Calculated properties

zirconium vanadium oxide ZrVO4 [P2/c, No. 13], (11-1) slab, O-terminated, with 2 O beneath, from the bulk band edges | HSE06 | valence band maximum below the vacuum level: 7.12 eV